Calculated properties

SiO2(0001) (α-quartz) with a surface hydroxyl density of 9.7 nm⁻² in the form of geminal silanols, etch step (*O)2Si(OH)2 + HF(g) + H2O(g) → (*O)SiF(OH)2 + *OH + H2O(g) (HF breaking the Si-O back bond, with H2O as the proton's relay), 1.44 nm² cell
functional: RPBE//r2SCAN+rVV10
remark: not checked against measurements; a better way to the gas may need less
E_des of the gaseous product: 0.16 eV